Simulation summary

Crystal; Space group; Method; Remark; Mean density of states in a window of roughly ±0.2 eV centred on EF [states/eV per atom]; Average band velocity magnitude at EF [10⁵ m/s]
MoAl3 intermetallic; P4/mmm, no. 123; OFR2; doubtful; 0.542; 5.201